DFT results

[r2SCAN+rVV10] Fm-3m Ag(100) on Pm-3m KZnF3(100) (remark: this method failed a lab check: work of separation): ideal work of separation = 0.787 J m-2
[r2SCAN] HfCoNi2Be2 (space group Cmmm): net magnetic moment μ = 0.00 μ_B/atom
[r2SCAN+rVV10] Ag2ZnSnS4(110) (I-42m)/SrNb2O6(011) (P2_1/c): ideal work of separation = 0.708 J m-2, shortest interfacial contact distance = 2.30 Å, interface dipole = 2.47 eV
[r2SCAN+rVV10 with HSE06's edges] PdInSn (space group Fmmm): ΦBn at the GaN(10−10) interface (r2SCAN+rVV10, HSE06 band edges) = 1.73 eV, Schottky barrier EF − EV at the junction with GaN(10−10) (r2SCAN+rVV10, HSE06-corrected band edges) = 1.52 eV
[r2SCAN+rVV10] P63/mmc Ti(10-10) on P63mc BeO(11-20) (remark: this method failed a lab check: work of separation): ideal work of separation = 1.46 J m-2
[HSE06 + spin-orbit coupling] In0.375Ga0.625As0.8125Sb0.1875/In0.125Al0.6875Ga0.1875As0.4375Sb0.5625 heterojunction (substrate: InP(001)): CBO (In0.125Al0.6875Ga0.1875As0.4375Sb0.5625 relative to In0.375Ga0.625As0.8125Sb0.1875) = 0.918 eV, VBO (In0.375Ga0.625As0.8125Sb0.1875 relative to In0.125Al0.6875Ga0.1875As0.4375Sb0.5625) = 0.0103 eV, calculated band gap Eg of In0.375Ga0.625As0.8125Sb0.1875 = 0.505 eV, calculated band gap Eg of In0.125Al0.6875Ga0.1875As0.4375Sb0.5625 = 1.43 eV
[r2SCAN+rVV10 with HSE06 band edges] R-3m Ti5Al2C3(0001) on 4H SiC(0001)B, fit 2 (remark: this method failed a lab check: a barrier's change between two metals on one substrate): n-type Schottky barrier = 0.699 eV, p-type Schottky barrier = 2.44 eV
[r2SCAN+rVV10] CaWO4(001) (I4_1/a)/LaAlO3(100) (Pm-3m): ideal work of separation = 1.86 J m-2, shortest interfacial contact distance = 1.82 Å, interface dipole = 0.345 eV
[r2SCAN+rVV10] CuI(110) (F-43m)/Si(110) (Fd-3m), lattice match 2: ideal work of separation = 1.05 J m-2, shortest interfacial contact distance = 2.31 Å, interface dipole = -0.315 eV
[r2SCAN+rVV10 with HSE06 band edges] Co2MnSi(110) (Fm-3m)/SrZrO3(001) (Pnma) stack (remark: this method failed a lab check: a barrier's change between two metals on one substrate): n-type Schottky barrier = 1.47 eV, p-type Schottky barrier = 3.84 eV
[r2SCAN] Ni3InSn (space group R-3m), (10-11) face, no spin: work function φ = 4.38 eV
[r2SCAN] Ca4Hf3GeO12 (space group P-1): net magnetic moment μ = 0.00 μ_B/atom
[HSE06 with r2SCAN's spin-orbit shift] vertical WSe2/Mo0.5W0.5Te2 heterostructure of monolayers: calculated band gap Eg of Mo0.5W0.5Te2 = 1.29 eV, calculated band gap Eg of WSe2 = 1.72 eV
[r2SCAN+rVV10] Pt(111) (Fm-3m)/Sc2C(0001) (P-3m1): ideal work of separation = 5.03 J m-2, shortest interfacial contact distance = 2.54 Å, Φ(Pt) − Φ(Sc2C) = 1.50 eV
[r2SCAN+rVV10] Fddd RuGa2(001) on P-3m1 La2O2S(0001): ideal work of separation = 0.947 J m-2, shortest interfacial contact distance = 2.14 Å, interface dipole = 1.53 eV
[r2SCAN] Lu2HfTi3Ga3N3 (space group Cm): bulk modulus B = 142 GPa